| Crystal | System | Functional | Remark | Energy of the +2/+1 charge transition level above the valence-band maximum of silicon [eV] |
|---|---|---|---|---|
| Si vacancy near the interface of nitrided SiO2 on Si(110) | 2.7 Å into Si from interface 1, 4-fold Si-coordinated site | TASK | one site in one model; one charge is only metastable; a nearby site is lower; a lower state of another sort isn't counted; includes a wider rearrangement of the stack; its rebonding leaves an atom further out short of a bond; not converged with the cell's size; the same calculation in HSE06 missed its lab check | -0.38 |